Relaxed structures from a DFT study of a free-standing (101) film of 5 cation layers cut from tetragonal (P42/nmc) HfO2; indexed on a 3.6 × 3.6 × 5.2 Å cell, bare

They can include metastable forms, forms that only their symmetry keeps from distorting, and reference structures, such as a clean host or a free molecule. Many lattices were held, and may come from another functional. Learned potentials proposed many of the starting structures, and made any amorphous part.

A film (20 Hf and 40 O atoms), relaxed in r2SCAN+rVV10:
60
Lattice="7.1306 0 0 3.5653 6.2695 0 0 0 27.3" pbc="T T F"
O 3.568 0.26 6.986
O 7.139 0.26 6.991
O 5.348 3.685 7.172
O 8.917 3.685 7.173
Hf 3.568 4.631 7.805
Hf 7.133 4.633 7.807
Hf 1.781 1.409 7.903
Hf 5.347 1.412 7.904
O 3.567 2.31 8.484
O 7.13 2.315 8.479
O 5.356 5.798 8.711
O 8.913 5.801 8.708
O 3.567 4.435 9.869
O 7.137 4.433 9.874
O 1.782 1.645 10.103
O 5.351 1.644 10.105
Hf 3.566 2.545 10.698
Hf 7.132 2.545 10.698
Hf 5.349 5.641 10.762
Hf 8.915 5.641 10.76
O 3.566 0.257 11.337
O 7.133 0.253 11.341
O 8.92 3.749 11.587
O 5.348 3.751 11.585
O 3.571 2.358 12.786
O 7.132 2.36 12.782
O 5.351 5.874 13.059
O 8.914 5.875 13.056
Hf 3.567 0.486 13.639
Hf 7.132 0.486 13.639
Hf 5.35 3.586 13.664
Hf 8.915 3.586 13.664
O 3.566 4.468 14.244
O 7.133 4.466 14.246
O 1.783 1.713 14.518
O 5.354 1.712 14.519
O 3.568 0.322 15.716
O 7.136 0.321 15.718
O 5.349 3.816 15.963
O 8.916 3.815 15.965
Hf 3.568 4.7 16.542
Hf 7.133 4.7 16.542
Hf 1.784 1.527 16.605
Hf 5.35 1.527 16.605
O 3.568 2.426 17.2
O 7.132 2.428 17.198
O 5.353 5.906 17.431
O 8.917 5.907 17.43
O 3.571 4.541 18.594
O 7.137 4.541 18.594
O 1.784 1.758 18.821
O 5.35 1.758 18.822
Hf 3.565 2.66 19.399
Hf 7.13 2.662 19.4
Hf 5.351 5.709 19.497
Hf 8.917 5.708 19.497
O 3.568 0.387 20.13
O 7.134 0.385 20.131
O 5.356 3.81 20.313
O 8.921 3.81 20.314
